Task: estimate the r2SCAN+rVV10 result for a free-standing ZrO2 slab (parent phase: tetragonal P42/nmc, orientation: (001), cation layers: 6) (3.6 × 3.6 × 5.2 Å cell setting, +1.5% equibiaxial strain, adsorbate-free) (remark: not checked against measurements; it may have no barrier to the lower form; only metastable).
Answer: E_surf (mean of both faces, relative to the equally strained crystal) 1.6 J m-2, E_rel (ref. bulk m-phase, P21/c, at zero strain) 538.0 meV per cation, ΔE above the lowest-energy configuration found for the same film 37 meV per cation and magnitude of the vacuum-level step across the film 0.00 eV

Task: estimate the HSE06 on r2SCAN+rVV10 geometries result for a freestanding (111)-oriented HfO2 thin film 2 cation layers thick, cut from the ferroelectric orthorhombic Pca2_1 phase (polarization along c, 1 OH⁻ adsorbed on the positive surface and 1 H⁺ on the negative surface per 45 Å² cell) (remark: not checked against measurements).
Answer: E_surf (mean of both faces, relative to the crystal and free H2O at 0 K) 0.9 J m-2, energy with respect to the bulk monoclinic (P21/c) phase and isolated H2O at 0 K 736.4 meV per cation, bulk energy of the parent phase with respect to monoclinic P21/c bulk 72.4 meV per cation and ΔE_rxn per pair of charges added to the faces (clean-slab reference, H2O consumed, exothermic if negative) -1.555 eV